First-principles data

formula; system; functional; remark; harmonic wavenumber [cm-1]
hydroxylated α-cristobalite SiO2(101) (single silanols, 4.9 OH/nm²); band of the O-H stretch of OH bonded to Hf (one mode per cell) at the reacting site after the step O-HfI3* + H2O → O-HfI2(OH)* + HI (earlier: HfI4 binds at O-H and loses I as HI), 1.6 nm² surface cell; rev-vdW-DF2; "such values missed their lab check in r2SCAN+rVV10; the product may have lower forms"; 3690